Calculated properties

Compound, Symmetry, Theory, Optical birefringence at λ = 589 nm (provided ħω is below the direct bandgap), Refractive index n at 589 nm (below the direct band gap)
Al4C2SeS, I-4, "r²SCAN with independent particles and HSE06's gap, at 589 nm", 0.079, 2.59
cubic potassium tantalum oxide, -, "r²SCAN with independent particles and HSE06's gap, at 589 nm", 0.000, 2.18
cubic barium zirconium oxide, Pm-3m, "r²SCAN with independent particles and HSE06's gap, at 589 nm", 0.000, 2.08
MoTe2O7, P21/c, "r²SCAN+rVV10 with independent particles and HSE06's gap, at 589 nm", 0.105, 2.27